Calculated properties

formula & case & functional & remark & surface stress along the cell's 7.41 Å edge (positive if tensile) [N/m] & surface stress perpendicular to the cell's 7.41 Å edge (positive if tensile) [N/m] & magnitude of the shear surface stress along the cell's 7.41 Å edge [N/m] \\
\hline
freestanding ZrO$_{2}$ membrane with (101) faces and 5 cation layers, derived from the tetragonal P42/nmc polymorph & indexed on a 3.6 × 3.6 × 5.2 Å cell, at +3% biaxial strain, bare & r2SCAN+rVV10 & not checked against measurements; it may have no barrier to the lower form; only metastable & 2.35 & 2.02 & 1.87 \\